DFT results

According to r2SCAN+U, with HSE06's ε∞, Li4FeSi2O7 (space group #9) has a highest phonon frequency at Γ with the non-analytical term correction of 1072 cm⁻¹.
At the r2SCAN+U+rVV10, with HSE06's ε∞ level, Gd2W4O15 (space group #14) shows a highest phonon frequency at Γ with the non-analytical term correction of 1017 cm⁻¹ and a combined spectral width of the hyperbolic regions of 338 cm⁻¹.
According to r2SCAN+U, with HSE06's ε∞, Fe5(PO4)4 (space group #2) has a highest phonon frequency at Γ with the non-analytical term correction of 1261 cm⁻¹.
At the r2SCAN+U, with HSE06's ε∞ level, BaCo2(PO4)2·H2O (space group #5) shows a highest phonon frequency at Γ with the non-analytical term correction of 3681 cm⁻¹.
At the r2SCAN+U, with HSE06's ε∞ level, α-MnMoO4 shows a highest phonon frequency at Γ with the non-analytical term correction of 992 cm⁻¹.
According to r2SCAN+U, with HSE06's ε∞, Al2VO5 (space group Cmcm) has a highest phonon frequency at Γ with the non-analytical term correction of 944 cm⁻¹ and a maximum principal refractive index n_max of 2.02.
At the r2SCAN, with HSE06's ε∞ level, Ca2VO3 (space group #164) shows a highest phonon frequency at Γ with the non-analytical term correction of 601 cm⁻¹ and a zero-frequency birefringence of 0.166.
According to r2SCAN+U, with HSE06's ε∞, quadruple perovskite SrCu3Sn4O12 has a highest phonon frequency at Γ with the non-analytical term correction of 714 cm⁻¹.
At the r2SCAN+U, with HSE06's ε∞ level, V3MoO6 (space group #146) shows a highest phonon frequency at Γ with the non-analytical term correction of 697 cm⁻¹.
At the r2SCAN+U, with HSE06's ε∞ level, Mg3FeO4 (space group #221) shows a highest phonon frequency at Γ with the non-analytical term correction of 702 cm⁻¹.
At the r2SCAN+U, with PBEsol+U's ε∞ level, In3VO6 (space group #148) shows a highest phonon frequency at Γ with the non-analytical term correction of 663 cm⁻¹ and a maximum principal refractive index n_max of 2.32.
According to r2SCAN+U, with HSE06's ε∞, Ba2V3O9 (space group P21) has a highest phonon frequency at Γ with the non-analytical term correction of 973 cm⁻¹ and a zero-frequency birefringence of 1.173.
According to r2SCAN+U, with HSE06's ε∞, rocksalt NiO has a highest phonon frequency at Γ with the non-analytical term correction of 593 cm⁻¹ and a maximum principal refractive index n_max of 2.26.